formula & symmetry & case & theory & remark & result \\
\hline
NdVO3 & P21/m & - & a learned potential, quasi-harmonic to first order, on a structure that the potential relaxed and DFT didn't & - & αL (directional avg., 300 K, ML potential) 5.9 ×10⁻⁶ K⁻¹; mean αL (ML potential, 300–1000 K) 7.1 ×10⁻⁶ K⁻¹; MLIP-predicted mode-averaged Gruneisen parameter at T = 300 K 1.20; MLIP-predicted isochoric thermal pressure coefficient at 300 K 3.37 MPa/K \\
monoclinic Sr(IO3)2·H2O & P21/c & - & r²SCAN0 & - & total (electronic + ionic) dielectric constant 7.5 \\
cubic HfPd6Sn & Fm-3m & - & DFT-r2SCAN & - & net magnetic moment μ 0.00 μB per atom \\
NiSnO3 & R-3 & - & r²SCAN+U & - & thermal-conductivity-weighted median phonon mean free path Λ50 at 300 K (Boltzmann transport, r2SCAN with Hubbard U) 108.3 nm; four-phonon scattering fraction for heat-carrying modes at 300 K from the Boltzmann transport equation with r2SCAN+U 3.0 % \\
monoclinic Ru2GeP & P21/m & spin-orbit: if heavy & isotropic Eliashberg theory in r²SCAN & - & superconducting Tc within the isotropic approximation to Eliashberg theory 0.0 K \\
triclinic Hg3GeO4 & P1 & - & DFT-r2SCAN & without LO-TO splitting & highest Γ-point phonon frequency 781 1/cm \\
Mg6TeS5 & C2/m & - & DFT-HSE06 & - & calculated band gap Eg 2.76 eV \\
monoclinic Ba2Ni(OH)6 & P21/c & - & r²SCAN+U, with HSE06's ε∞ & - & maximum phonon frequency ω_max at Γ (with NAC) 3738 1/cm; static birefringence 0.51 \\
tetragonal ordered Mg0.5Cd0.25Zn0.25Se(114) surface & I-42m & - & r²SCAN+rVV10 & - & γ_surf 0.76 J/m² \\
tetragonal ZrZn2Ga & P4/mmm & - & phonons alone in r²SCAN, at 300 K & - & electron mean free path λ (300 K) 13.2 nm; phonon contribution to the electrical resistivity at 300 K 13.10 μΩ cm \\
cubic Ag4(SO4)Te & P213 & - & DFT-r2SCAN & - & volume 16.7 Å^3/atom \\
KTlS3 & Cmc21 & - & r²SCAN+rVV10 & - & density ρ 4.29 g/cm^3; E_coh 3.10 eV/atom \\
HfTi2N3 & P-3m1 & - & DFT-r2SCAN & - & net magnetic moment μ 0.00 μB per atom \\
trigonal Ti6Ga2C & P-3m1 & - & r²SCAN, from the optical spectrum & - & Drude plasma frequency 1.86 eV \\
orthorhombic TmMn2O5 & Pbam & - & DFT-r2SCAN & - & modulus of elasticity in shear 96 GPa; Young's modulus 246 GPa \\
orthorhombic Sc2TiO5 & Cmc21 & - & r²SCAN+rVV10 & - & density ρ 3.65 g/cm^3; signed distance to the hull of all other phases (positive above) 6 meV per atom; E_coh 7.16 eV/atom \\